{"formula": "amorphous In-Ga mixed oxide with a molar In-to-Ga ratio of 1:2", "case": "O atom (bonded to 1 In and 3 Ga; 3.99 Å from the defect) at an O vacancy holding one H (charge +1; as H on metal; the missing O was bonded to 1 In and 2 Ga; nearest metals Ga at 1.8 Å, Ga at 1.9 Å, In at 2.1 Å, Ga at 3.0 Å and Ga at 3.3 Å)", "xc": "r²SCAN", "remark": "not checked against measurements; a learned potential made the glass; without the cell's charged background, about 0.2 eV higher per unit of positive charge; with the core hole its sign may differ", "O 1s XPS binding energy shift (initial-state approximation) referenced to the mean of all O sites in the defect-free film [eV]": 0.30, "O 1s binding energy shift in the initial-state approximation, relative to the same atom without the defect [eV]": 0.00}
{"formula": "TaN (tantalum mononitride)", "sg": "P6̄m2, hexagonal", "case": "free-standing 1.3 nm thick (0001) film, 9 atomic layers, Ta-terminated on both sides, ordered O adlayer of 6.7 atoms/nm² on the top surface, T = 300 K, transport along [11̄00]", "xc": "PBEsol + non-self-consistent spin-orbit coupling on rescaled r2SCAN geometries", "remark": "not checked against measurements; a slightly lower magnetic state may exist; for the clean film: functionals differ widely on its moments", "ballistic conductance normalized to the clean-film value in the same crystallographic direction": 0.873}
{"formula": "rutile germanium oxide", "case": "Ga_Ge–Si_Ge complex, ground-state configuration in each charge state", "xc": "DD-r2SCAN", "remark": "the supercell may bias an open shell's anisotropy; not checked against measurements", "lowest principal value of the elastic dipole tensor for q = +1, E_F = E_VBM (positive = expansive) [eV]": -6.8, "intermediate principal double-force moment of the defect (elastic dipole, positive = expansive), charge +1, Fermi level at the top of the valence band [eV]": 1.3, "elastic dipole tensor, max. principal value (q = +1, E_F at VBM, > 0 for expansion) [eV]": 10.8}
{"formula": "H₂O* + Cl* → HCl* + OH* over Mo(110) at an Cl precoverage of 5.3 per nm²", "case": "surface cell area 1.12 nm²", "xc": "optB88-vdW//rev-vdW-DF2", "remark": "not checked against measurements; the layer rearranges into a higher form than its reference, and a lower one may exist; an adsorbed state may be short-lived", "energy change of the surface reaction, each species adsorbed on its own [eV]": 0.81}
{"formula": "ZnO(0001) (wurtzite, hydroxylated, 5.6 bridging OH/nm²)", "case": "C atom (in C10H14InO4; bonded to H and 2 C; one of 2 alike) of the adsorbed product of the step O-H* + In(acac)3 → O-In(acac)2* + Hacac, θ = 0.92 nm⁻²", "xc": "r2SCAN+rVV10", "remark": "the slab has an unscreened polarization field; the product may have lower forms", "C–H bond length [angstrom]": 1.08, "bond length d(C-C) [angstrom]": 1.41, "height along the surface normal, measured from the adsorbate-free slab's topmost heavy atom [angstrom]": 3.0}
{"formula": "corundum (aluminium oxide)", "case": "vanadium interstitial migration, path: the lowest for long-range travel along one line, charge +2", "xc": "r²SCAN", "remark": "the supercell may bias an open shell's anisotropy; not checked against measurements", "lowest eigenvalue of the saddle-point elastic dipole tensor relative to the orientation-averaged ground state (positive for lattice expansion) [eV]": 2.2, "second-largest eigenvalue of the migration dipole tensor P_sad − ⟨P_gs⟩, ground state averaged over its orientations, positive sign for dilation [eV]": 9.9, "largest principal value of the saddle-point elastic dipole tensor relative to the orientationally averaged ground-state dipole tensor (positive for lattice expansion) [eV]": 22.6}
{"formula": "interstitial O near the interface of Al2O3 on cation-terminated In0.5Ga0.5As(001)", "case": "3.0 Å into the In0.5Ga0.5As from interface 2, the lower cation-terminated (001) face of In0.5Ga0.5As against Al2O3, bonded to 1 As + 1 Ga at charge 0, bonded to 2 Al + 1 Ga at charge -2", "xc": "HSE", "remark": "one site in one model; one charge is only metastable; its depth differs with its charge; this method missed its lab check; includes rebonding", "ΔQ (0/-2) [amu^½ Å]": 20.6}
{"formula": "bare p(2x2) Si(100) slab with buckled Si–Si dimers", "case": "band of the N-C stretch of CH3 bonded to N (mixed with the N-C stretch of CH2 bonded to C and N; rock of CH3 bonded to N; the higher in wavenumber of 2 such; one mode per cell) at the reacting site after the step Hf(NEtMe)4 → Hf(NEtMe)3* + NEtMe*, cell area 1.2 nm²", "xc": "GGA-PBEsol", "remark": "the product may have lower forms", "mean length of the bonds involved in the stretch [angstrom]": 1.439}
{"formula": "H-covered Ge(100)-(2×1) at 1 ML (one H per dimer atom)", "case": "reaction Ge-H* + Ti(OiPr)4 → Ge-Ti(OiPr)3* + iPrOH (ligand exchange on a hydrogen-ended surface), 1.28 nm² surface cell", "xc": "r2SCAN+rVV10", "remark": "crowded by its periodic images; the saddle may be that of another motion", "ZPE correction to the activation barrier, relative to the adsorbed state [eV]": 0.04, "zero-point energy correction to the transition-state energy relative to the separated reactants [eV]": 0.04}
{"formula": "the first transition state in the aqueous cleavage of the Si-Si bond of SiH(SiH3)F-SiH3 (a cluster model of silicon) by water (helped by H3PO4)", "case": "3 further explicit waters, etchant at 1 mol/L, associative path; at this point: Si-O forms and H transfer", "xc": "B3LYP-D4/C-PCM", "length of the Si–Si bond to the leaving group [angstrom]": 2.347, "imag. freq. (abs. value) [1/cm]": 140, "internuclear distance of the nascent Si–O bond [angstrom]": 2.119, "angle θ between the incipient bond and the bond to the leaving group (LG) [degrees]": 84}
{"formula": "a-SiO₂ surface at a coverage of 4.1 OH/nm²", "case": "band of the bend of OH bonded to Si (mixed with the motion of the slab's own bonds; the higher in wavenumber of 2 such; one mode per cell) at the reacting site before the step O-H* + SiMe3Cl → O-SiMe2Cl* + CH4, cell area 1.5 nm²", "xc": "GGA-PBEsol", "remark": "not checked against measurements; one small patch, and a learned potential made the glass; less sure, as it couples to atoms that were held; rough, from few k-points", "infrared band strength per cell, summed over the two in-plane axes [km/mol]": 280}
{"formula": "loss of H⁺ from the neutral complex [Ba(C₄H₄O₆)(H₂O)₆] to give [Ba(C₄H₄O₆)(OH)(H₂O)₅]⁻ in water", "case": "ligand, in any protonation state: L-tartrate", "xc": "ωB97M-V/SMD//B3LYP-D4 with 12 explicit outer waters", "remark": "this method missed its lab check; the method's mean absolute error on like measurements is 1.6 log units", "acid dissociation constant (pKa) at 25 °C": 17.7, "standard free energy of reaction (ΔG°_r, 25 °C) [kJ/mol]": 101.3}